DFT results

Compound  Space group  System  Theory  Remark  Formation energy [eV]
In2SeS  R3m  neutral Se-on-S antisite, 28-atom cell, from the pure elements  PBE+D3(BJ)  -  0.22
TaMoN2  No. 194  neutral nitrogen vacancy, supercell size: 32 atoms, reference: pure elements  GGA-PBE  -  2.87
TiSi3C4  P3m1  neutral C vacancy (site 3 of 4), 32-atom cell, from the pure elements  SevenNet-0 (machine-learned potential)  -  2.57
type-VIII clathrate Si  -  neutral interstitial fluorine, supercell size: 46 atoms, reference: pure elements  SevenNet-0 (machine-learned potential)  -  -3.08
In2AlNAs2  No. 44  neutral nitrogen vacancy, supercell size: 30 atoms, reference: pure elements  r²SCAN  -  0.67
chalcopyrite ZnGeAs2  -  neutral zinc vacancy, supercell size: 32 atoms, reference: pure elements  PET-MAD-S 1.6 (machine-learned potential)  -  2.13
Sn2S3Se  P3m1  neutral H interstitial, 24-atom cell, from the pure elements  PBE+D3(BJ)  -  0.53
CrAu7  No. 225  neutral gold vacancy (next to 12 Au), Cr-rich case, periodic cell with 32 atoms  MACE-MPA-0 (machine-learned potential)  -  0.43
zinc-blende SiGe  -  neutral antisite silicon on the germanium sublattice, Ge-rich case, periodic cell with 32 atoms  WC  doubtful: it includes the strain energy of another functional's geometry  -0.10
WO3  Pm-3m  neutral W vacancy, 32-atom cell, W-rich  GGA-PBE  -  18.07
SnSi7  Cmm2  neutral Si vacancy (site 2 of 5), 24-atom cell, Sn-rich  DFT-LDA  doubtful: it includes the strain energy of another functional's geometry  2.28
VW2N3  Amm2  neutral N vacancy (next to 6 W), 30-atom cell, from the pure elements  GGA-PBE  -  0.05
MnSbS3  No. 148  neutral antisite sulfur on the antimony sublattice, supercell size: 30 atoms, reference: pure elements  PET-OMat-S (machine-learned potential)  doubtful: it includes the strain energy of another functional's geometry  1.11
WTiO4  P-421m  neutral W vacancy, 24-atom cell, from the pure elements  LAK  doubtful: it includes the strain energy of another functional's geometry  0.45
In6P3As2Sb  No. 115  neutral indium vacancy (site 2 of 3), supercell size: 24 atoms, reference: pure elements  PET-OMat-S (machine-learned potential)  -  2.16
InGaSSe  No. 187  neutral selenium vacancy, supercell size: 32 atoms, reference: pure elements  SevenNet-l3i5+D3(BJ) (machine-learned potential)  -  1.59
9R Li  No. 166  neutral single vacancy (site 1 of 2), supercell size: 48 atoms, reference: pure elements  rSCAN  doubtful: it includes the strain energy of another functional's geometry  0.58
2H-WS2  -  neutral tungsten vacancy, W-rich case, periodic cell with 24 atoms  rev-vdW-DF2  -  6.22
Hf4AuAgAl6  No. 12  neutral aluminum vacancy (next to 2 Ag and 4 Al), supercell size: 36 atoms, reference: pure elements  GGA-PBEsol  -  2.51
delafossite CuInO2  -  neutral antisite indium on the copper sublattice, supercell size: 28 atoms, reference: pure elements  AM05  doubtful: it includes the strain energy of another functional's geometry  -0.20
MoSi4C5  No. 160  neutral carbon vacancy (site 4 of 5), supercell size: 40 atoms, reference: pure elements  GGA-PBEsol  -  3.45
NaLaNi4Si2  No. 187  neutral sodium interstitial, supercell size: 32 atoms, reference: pure elements  r²SCAN  -  0.21
Hf2ZrTiO8  I-42m  neutral O vacancy (4-fold site), 24-atom cell, from the pure elements  GGA-PBE  doubtful: it includes the strain energy of another functional's geometry  5.37
MoVS2Te2  P3m1  neutral V vacancy, 24-atom cell, from the pure elements  SevenNet-0 (machine-learned potential)  doubtful: it includes the strain energy of another functional's geometry  2.16